{"formula": "ScCu₂O₄", "sg": "No. 15", "xc": "r²SCAN", "electron mass (at 15° from c) [m_e]": 0.88, "electron mass (along b) [m_e]": 1.8, "electron mass (at 15° from the normal to the bc plane) [m_e]": 7.6}
{"formula": "CsKPH", "sg": "P3m1", "xc": "r2SCAN+rVV10", "electron mass (in the ab plane) [m_e]": 0.29, "electron mass (along c) [m_e]": 0.56}